Simulation summary

scalar-relativistic ωB97M-V predicts that the Mg + Bi system (two neutral atoms in free space) (pair energy minus the sum of the isolated-atom energies, lowest state found) (remark: not checked against measurements; lacks spin-orbit coupling, which matters here) has an interatomic potential at 1 Å of 132.3 eV, an interatomic potential at 1.1 Å of 86.29 eV, an interatomic potential at 1.2 Å of 57.65 eV, an interatomic potential at 1.3 Å of 39.41 eV, an interatomic potential at 1.4 Å of 27.43 eV and an interatomic potential at 1.5 Å of 19.22 eV. scalar-relativistic CCSD(T) predicts that the Rb + Zr system (two neutral atoms in free space) (pair energy minus the sum of the isolated-atom energies, lowest state found) (remark: not checked against measurements) has an interatomic potential at 0.9 Å of 306.5 eV, an interatomic potential at 1 Å of 204.5 eV, an interatomic potential at 1.1 Å of 138.1 eV, an interatomic potential at 1.2 Å of 94.17 eV, an interatomic potential at 1.3 Å of 64.59 eV and an interatomic potential at 1.4 Å of 44.65 eV.